Computed values

We ran SCAN on rocksalt InAs (remark: doubtful: it includes the strain energy of another functional's geometry) and found that its formation energy is -0.08 eV/atom. Experiment gives InAs (F-43m) a formation enthalpy of -58.6 kJ/mol (298 K).

We ran PET-OMat-S (machine-learned potential) on WAs2 (I4/mmm) (remark: doubtful: it includes the strain energy of another functional's geometry) and found that its formation energy is 0.27 eV/atom.

When TaWMo2 (No. 10) is calculated with DFT (r2SCAN) (remark: doubtful: it includes the strain energy of another functional's geometry), the formation energy is -0.08 eV/atom.

When Cu2NCl (No. 5) is calculated with PET-OMat-S (machine-learned potential), the formation energy is 0.25 eV/atom.

When LaB12Sn (No. 123) is calculated with DFT (PBEsol), the formation energy is -0.17 eV/atom.

We ran DFT (PBE) on SmCo9NiAu3 (Fmm2) and found that its formation energy is 0.03 eV/atom.

When In4SeS3 (No. 6) is calculated with PBE+D3(BJ), the formation energy is -0.61 eV/atom.

When Sc2O2Se (No. 139) is calculated with RPBE, the formation energy is -2.71 eV/atom.

When Ti2NbVO8 (Pmmm) is calculated with DFT (PBE), the formation energy is -2.73 eV/atom.

We ran MACE-MPA-0 (machine-learned potential) on Al5P3Sb2 (R3m) and found that its formation energy is -0.37 eV/atom.

We ran PBE+U on Sr2CoNi2F10 (C2/m) and found that its formation energy is -3.06 eV/atom.

When Ba2SbTaO6 (P4/mmm) is calculated with MACE-MPA-0 (machine-learned potential), the formation energy is -2.62 eV/atom.

We ran WC on Si3Se2O4 (C2) and found that its formation energy is -1.79 eV/atom.

We ran PBE+U on BaGd2S4 (No. 62) and found that its formation energy is -2.41 eV/atom.

We ran DFT-LDA on LaYAl2O6 (R32) (remark: doubtful: it includes the strain energy of another functional's geometry) and found that its formation energy is -3.64 eV/atom.

We ran DFT-LDA on CdP4 (No. 14) and found that its formation energy is -0.06 eV/atom.